{"compound": "Ti2NbGe6", "space_group": "C222, no. 21", "system": "(001) facet, t_film = 20.2 Å", "method": "HSEsol", "theoretical energy gap [eV]": 0.00}
{"compound": "SrLaAgSe3", "space_group": "P2_1/m, no. 11", "method": "HISS+SOC", "theoretical energy gap [eV]": 2.21}